Calculations on neutral H at an interstitial site (Hᵢ) in KAt (Fm-3m) (calculated in a cell of 32 atoms) with DFT (r2SCAN) (remark: doubtful) yield a largest single-site spin moment (m_max) of 0.729 μB.
With DFT-PBEsol, we obtain for a neutral Sb-site vacancy (VSb) (next to 5 La and 1 Y) in YLa₃Sb₄ (Cmmm) (calculated in a cell of 32 atoms) an electronic density of states near the Fermi level (within about 0.4 eV) of 0.316 states/eV per atom.
Calculations on SiO2 (C2/m) with SevenNet-0 (machine-learned potential) yield a compression modulus of 222 GPa. In the lab, SiO2 (amorphous, fused silica) shows a bulk modulus of 36.6 GPa.
With DFT (r2SCAN), we obtain for the (101) surface of Pb₂AlTi₅ (I4/mcm) (9.3 Å thick layer) an average nearest-neighbour interatomic distance of 2.725 Å, a vertical distance between the film's topmost and bottommost nuclei of 7.978 Å and a minimum interatomic distance of 2.610 Å.
Calculations on the (110) surface of LaCu2SnSb (P4/nmm) (6.6 Å film) with DFT (r2SCAN) yield an electronic density of states near the Fermi level (within about 0.2 eV) of 0.342 states/eV per atom.
Calculations on a neutral As vacancy (site 2 of 4) in In4GaAs4Sb (Imm2) (30-atom cell, from the pure elements) with r²SCAN+D4 (remark: doubtful: it includes the strain energy of another functional's geometry) yield an E_form of 2.96 eV.
With DD-RSH-CAM, we obtain for cubic CaSiO3 perovskite (Pm-3m) a theoretical widest DOS gap near the Fermi level EF of 7.318 eV and a theoretical gap between the highest occupied and lowest unoccupied levels of 7.318 eV.
Calculations on a Zr substitutional on Ti (ZrTi) in orthorhombic TiCaO₃ (Pnma) (1 in every 8 substituted) with DD-r²SCANH yield a theoretical widest DOS gap near the Fermi level EF of 4.416 eV and a theoretical gap between the highest occupied and lowest unoccupied levels of 4.416 eV. As measured, undoped TiCaO3 (orthorhombic, Pnma) has a band gap of 3.6 eV.
With vdW-DF, we obtain for Sc₂Fe₂CSn₂ (C2/m) a net magnetic moment μ of 0.65 μB/atom.
With DFT-PBEsol, we obtain for NiCoZr₂Ge₂ (Pmc2₁) an electronic density of states near the Fermi level (within about 0.4 eV) of 0.683 states/eV per atom.
Calculations on an Ag substitutional on Pt (AgPt) (site 1 of 2) in Cu₇Pt₄Rh (P-3m1) (x_Ag = 6.25%) with MN12-L yield an electronic density of states near the Fermi level (within about 0.4 eV) of 0.516 states/eV per atom.
With BEEF-vdW, we obtain for Ti₅Te (Cmmm) an electronic density of states near the Fermi level (within about 0.4 eV) of 1.324 states/eV per atom.
Calculations on Zn₅AuNi₆ (P2/m) with DFT (LDA) (remark: doubtful: it includes the strain energy of another functional's geometry) yield a formation energy from the elements of -0.23 eV atom⁻¹.
Calculations on a neutral Sc-site vacancy (VSc) (site 2 of 2) in Sc₃SeS₂ (Immm) (calculated in a cell of 30 atoms) with DFT (r2SCAN) yield an electronic density of states near the Fermi level (within about 0.4 eV) of 0.467 states/eV per atom.
With MACE-MPA-0 (machine-learned potential), we obtain for Mn substituting for Si (10-fold site) in Ta5Si3 (Fmmm) (1 in 12) an energy of substitution of 1.68 eV.
Calculations on an Al substitutional on Zn (AlZn) (4-fold site) in ZnCrSF₅ (P1) (1 in every 4 substituted) with DFT (r2SCAN) yield a lattice constant a of 6.132 Å, a b lattice parameter of 6.853 Å, a cell length c of 7.049 Å, an average nearest-neighbor distance at the 4-coordinate dopant site of 1.787 Å and a ΔV_atom/V_atom of -0.775 %.
With hybrid DFT (HSE06), we obtain for an Ag substitutional on Cd (AgCd) (site 3 of 4) in Zn₂Cd₄S₃Te₃ (P1) (1 in every 8 substituted) an energy of substitution of 1.74 eV.
Calculations on Cu₄Pd₅ (I4/mmm) with PET-OMat-S (machine-learned potential) yield a formation energy from the elements of -0.09 eV atom⁻¹.
With hybrid DFT (HSE06), we obtain for Mo₂TaC₂ (C2/m) an electronic density of states near the Fermi level (within about 0.4 eV) of 0.387 states/eV per atom.
With DFT (LDA), we obtain for AuAgCs₃I (C2/c) (remark: doubtful: it includes the strain energy of another functional's geometry) a formation energy from the elements of -0.48 eV atom⁻¹.
With hybrid DFT (HSE06), we obtain for the (110) surface of B2 ThSb (13.5 Å thick layer) (remark: doubtful: it includes the strain energy of another functional's geometry) a surface energy per unit area of 0.79 J/m2.
Calculations on a Ga substitutional on Ge (GaGe) (5-fold site) in ZrNi₂Ge₂ (P4/nmm) (1 in every 16 substituted) with DFT (r2SCAN) yield an energy of substitution of 0.48 eV.
Calculations on PdNi5 (P-62m) with DFT (LDA) yield a net magnetic moment μ of 0.59 μB/atom.
Calculations on Sn₂Ir₂Ba (I4/mmm) with DFT-PBEsol yield a formation energy from the elements of -0.41 eV atom⁻¹.
With MS-PBEl, we obtain for an As substitutional on C (AsC) (site 2 of 7) in Sn₂Si₆C₇Ge (Cm) (1 in every 14 substituted) an electronic density of states near the Fermi level (within about 0.4 eV) of 0.108 states/eV per atom.
Calculations on a nanosheet of Sn₂TiSe₆ (C2/m) (1 layer thick) with DFT (LDA) yield a workfunction of 5.85 eV.
With GAM, we obtain for CuCa₂F₈ (C2/m) a theoretical energy gap of 0.00 eV.
With hybrid DFT (HSE06), we obtain for the (110) surface of CuCaAs (I4₁md) (5.8 Å thick layer) an IP of 4.24 eV.
With PET-OMat-S (machine-learned potential), we obtain for a neutral Se-site vacancy (VSe) in MnSe (I-4m2) (supercell size: 32 atoms, chemical potential limit: Se-rich) (remark: doubtful) an E_form of 3.89 eV.
With r²SCAN+D3(BJ), we obtain for Se substituting for As (site 1 of 3) in Ga7BAs4Sb4 (Amm2) (1 in 8) (remark: doubtful) an energy of substitution of 0.45 eV.
With DFT (r2SCAN), we obtain for a P substitutional on Te (PTe) in Zr₇Te (Fm-3m) (1 in every 4 substituted) an electronic density of states near the Fermi level (within about 0.4 eV) of 1.120 states/eV per atom.
Calculations on NiIr₃ (P4/mmm) with DFT-PBEsol yield a lowest optical-branch frequency at the BZ center (negative for an imaginary mode) of 108.9 cm^-1.